Q: What does DFT-PBE give for cobalt monoaluminide (space group P3m1)?
A: The net moment is 0.62 μB per atom.